| Crystal | Space group | Case | Theory | Result |
|---|---|---|---|---|
| ZrSnTe4 | P2/m | sheet, 1 layer | PBE+D3(BJ) | energy of cleavage 0.44 J m⁻² |
| AuAlSe2 | Pmn21 | sheet, 1 layer | PBE+D3(BJ) | calculated E_gap 0.73 eV |